DFT results

Task: estimate the rev-vdW-DF2 result for a bilayer of GaSe-type Ga2SSe (S-Ga-Ga-Se from the bottom) on HfS2 midway between AbC AbbA and AbC BccB stacking (sites lettered from the bottom, anions in capitals, strained to a common lattice) (remark: not checked against measurements; sensitive to the choice of valence shells).
Answer: energy relative to AbC AbbA stacking 21.47 meV per unit cell and distance from the top atomic plane of the lower layer to the bottom atomic plane of the upper layer 3.157 Å

Q: What does r²SCAN+rVV10 give for a bilayer of GaSe-type Ga2SeTe (Se-Ga-Ga-Te from the bottom) on ZrSe2 with its upper layer shifted 5/6 of the cell's long diagonal from AbC CaaC stacking (sites lettered from the bottom, anions in capitals, strained to a common lattice, AbC AbbA is at 1/3) (remark: not checked against measurements)?
A: The energy relative to AbC AbbA stacking is 55.38 meV per unit cell, the distance from the top atomic plane of the lower layer to the bottom atomic plane of the upper layer is 3.560 Å and the Δφ (electrostatic potential in vacuum, above minus below) is 432.2 mV.

Q: What does r²SCAN+rVV10 give for a bilayer of GaSe-type GaInSe2 (Se-In-Ga-Se from the bottom) on ZrSe2 in AbC CaaC stacking (sites lettered from the bottom, anions in capitals, strained to a common lattice) (remark: not checked against measurements)?
A: The energy relative to AbC AbbA stacking is 75.79 meV per unit cell, the distance from the top atomic plane of the lower layer to the bottom atomic plane of the upper layer is 3.747 Å and the Δφ (electrostatic potential in vacuum, above minus below) is 363.8 mV.

Task: estimate the r²SCAN+rVV10 result for a bilayer of GaSe-type GaInS2 (S-Ga-In-S from the bottom) on SnS2 with its upper layer shifted 7/12 of the cell's long diagonal from AbC CaaC stacking (sites lettered from the bottom, anions in capitals, strained to a common lattice, AbC AbbA is at 1/3) (remark: not checked against measurements).
Answer: energy relative to AbC AbbA stacking 7.68 meV per unit cell, distance from the top atomic plane of the lower layer to the bottom atomic plane of the upper layer 3.171 Å and Δφ (electrostatic potential in vacuum, above minus below) -397.5 mV

Q: What does DFT-LDA give for a bilayer of GaSe-type GaInS2 (S-Ga-In-S from the bottom) on ZrS2 in AbC BccB stacking (sites lettered from the bottom, anions in capitals, strained to a common lattice) (remark: not checked against measurements)?
A: The energy relative to AbC AbbA stacking is 24.33 meV per unit cell, the distance from the top atomic plane of the lower layer to the bottom atomic plane of the upper layer is 2.968 Å, the Δφ (electrostatic potential in vacuum, above minus below) is -361.6 mV, the rigid-layer shear (C) mode frequency is 13.4 cm^-1 and the interlayer breathing mode frequency in the rigid-layer approximation is 34.3 cm^-1.

Q: What does DFT-LDA give for a bilayer of GaSe-type GaInSe2 (Se-In-Ga-Se from the bottom) on SnSe2 in AbC CaaC stacking (sites lettered from the bottom, anions in capitals, strained to a common lattice) (remark: not checked against measurements)?
A: The energy relative to AbC AbbA stacking is 82.91 meV per unit cell, the distance from the top atomic plane of the lower layer to the bottom atomic plane of the upper layer is 3.692 Å and the Δφ (electrostatic potential in vacuum, above minus below) is 256.2 mV.